Computed values

Compound & Case & Functional & Mean Born charge of yttrium [e] & Mean Born charge of hafnium [e] & Mean Born charge of zirconium [e] & Mean Born charge of oxygen [e] \\
\hline
polar Pca2₁ phase of Hf0.5Zr0.5O2 with 6.25 cat.% Y and compensating vacancies on 1.56% of O sites & (111) film, +2% epitaxial strain, one Hf15Zr15Y2O63 SQS supercell & r²SCAN+rVV10 & 3.96 & 5.22 & 5.29 & -2.63 \\